Computed values

[Slack's formula on r2SCAN+rVV10's elastic constants] Cs2TlBiSe3 [P-1]: lattice thermal conductivity at 300 K from the Slack model = 0.1 W/mK
[Slack's formula on r2SCAN's elastic constants] europium difluoride [Pnma]: lattice thermal conductivity at 300 K from the Slack model = 1.3 W/mK
[Slack's formula on r2SCAN+U's elastic constants] kusachiite (copper bismuthate): lattice thermal conductivity at 300 K from the Slack model = 0.9 W/mK
[Slack's formula on r2SCAN+rVV10's elastic constants] sodium tetratitanate [P-3c1]: lattice thermal conductivity at 300 K from the Slack model = 3.3 W/mK
[Slack's formula on r2SCAN+rVV10's elastic constants] SbAs3O6 [P212121]: lattice thermal conductivity at 300 K from the Slack model = 1.2 W/mK